Relaxed structures from a DFT study of the gas-phase protolysis AlF3 + (CH3)3CNH2 → Al((CH3)3CNH)F2 + HF

They can include metastable forms and fragments. Learned potentials proposed many of the starting structures.

A free molecule (1 Al, 4 C, 2 F, 10 H and 1 N atoms, singlet), relaxed in ωB97X-D3(BJ):
18
pbc="F F F"
Al -0.763 -1.807 -1.687
C -0.24 1.745 -0.063
H -0.228 2.324 0.875
H 0.455 2.229 -0.769
H -1.253 1.797 -0.493
C 0.165 0.284 0.18
C 1.574 0.23 0.788
H 1.873 -0.813 0.974
H 2.311 0.679 0.102
H 1.618 0.782 1.74
C -0.835 -0.378 1.131
H -0.567 -1.43 1.318
H -1.855 -0.354 0.715
H -0.85 0.145 2.098
N 0.159 -0.441 -1.099
H 0.819 -0.038 -1.752
F -1.9 -2.634 -0.827
F -0.483 -2.32 -3.231

The reactants' complex (1 Al, 4 C, 3 F, 11 H and 1 N atoms, singlet), relaxed in ωB97X-D3(BJ):
20
pbc="F F F"
Al -2.186 -1.17 0.171
F -2.82 -0.395 1.505
F -1.271 -2.525 0.495
F -3.192 -1.286 -1.154
C 1.212 -0.885 -0.738
H 1.181 -0.783 -1.836
H 0.761 -1.847 -0.457
H 2.269 -0.892 -0.433
C 0.488 0.278 -0.059
C 1.088 1.62 -0.49
H 0.564 2.463 -0.01
H 2.148 1.674 -0.2
H 1.03 1.749 -1.583
C 0.511 0.135 1.464
H -0.096 0.917 1.946
H 1.544 0.226 1.83
H 0.123 -0.846 1.776
N -0.952 0.236 -0.499
H -0.996 0.228 -1.518
H -1.406 1.103 -0.211
